DFT results

According to DFT-PBEsol, Na4Ag2I5Cl in C2/m (remark: doubtful: the cell and its end members may not have kept one structure) has an energy of mixing from Na2AgCl3 and Na2AgI3 in the Immm structure of 2.391 meV/atom.